First-principles data

At the HSE06 level, Sc4P2SbAsO16 (Immm) (+2.4% uniaxial strain along [010], other dimensions held) shows a calculated lowest direct bandgap of 2.780 eV and a median optical transition energy E_med of 10.55 eV.
At the LDA level, BaNiF₆ (R3̄m) (+4.5% equibiaxial strain in (0001)) shows a hole effective mass (harmonic mean over directions) of 5.715 mₑ, an E_strained − E_unstrained of 20.89 meV per atom and an average in-plane normal stress (+ tensile, − compressive) of 5.083 GPa.
According to SCAN, Ta₃W₂Nb₃ (Imm2) (at 12 GPa) has a DOS near E_F (about ±0.2 eV) of 0.966 states/eV per atom.
At the PBEsol level, a 2D sheet of As₅P (+1.5% in-plane biaxial strain) (remark: doubtful: the k-points may have missed a band edge, or a crossing of bands) shows a conduction band minimum below the vacuum level of 3.87 eV.
According to r2SCAN, BaMgAu2Zn (F222) (I-4m2 order) has an average volume per atom of 23.8 A^3/atom.
According to PBEsol, UFeS₃ (Cmcm) (ε_[001] = +0.8%, uniaxial) has a first-shell Fe bond distance (max.) of 2.290 Å and a mean strain normal to the load axis of -0.367 %.
According to PBEsol, ScSi (Pnma) has a bulk modulus K of 109 GPa.
At the PBEsol level, BaPt₂Sb₂ (I4/mmm) shows a DOS near E_F (about ±0.2 eV) of 0.445 states/eV per atom.
According to optB86b-vdW, ZnGaSnBi₃ (Imm2) (remark: doubtful: it includes the strain energy of another functional's geometry) has a formation energy of 0.11 eV atom⁻¹.
According to PBEsol, Ga₈N₂AsP₃Sb₂ (C2) has a formation energy of -0.25 eV atom⁻¹.
At the rev-vdW-DF2 level, Sb₂AgTe₄ (P3m1) shows a formation energy of 0.07 eV atom⁻¹.
According to r2SCAN, K2HgTiSe4 (I-42m) has an elastic stiffness constant C13 of 12.82 GPa, an elastic stiffness constant C33 of 66.30 GPa, an elastic stiffness constant C44 of 12.69 GPa, a Poisson's ratio (Voigt–Reuss–Hill average) of 0.266, a polycrystalline longitudinal sound velocity of 3.036 km s⁻¹ and a transverse acoustic velocity v_T in polycrystalline form of 1.714 km s⁻¹.